## InGeSe3 [P-31m]
HSE06 with spin–orbit coupling results
undoped carriers of each sign (900 K): 8.7e+15 per cm³